Calculated properties

tetragonal Ca2MgNBi (P4/mmm, #123) by DFT (PBEsol) (remark: doubtful: the cell and its end members may not have kept one structure) => excess enthalpy over a mechanical mixture of Pm-3m Ca3NBi and Pm-3m Mg3NBi -5.275 meV atom⁻¹